Simulation summary

Q: What does MACE-MPA-0+D3(BJ) (machine-learned potential) give for a vanadium atom occupying a hafnium lattice site (next to 4 S, 1 Se and 1 Te) in monoclinic Hf5S6Se2Te2 [Cm, no. 8] (1-in-10 replacement)?
A: The substitutional energy is 2.5 eV.

Q: What does GGA-PBEsol give for trigonal NbTi2SiC4 [P3m1, no. 156] (remark: without LO-TO splitting)?
A: The top zone-centre optical mode is 698 1/cm.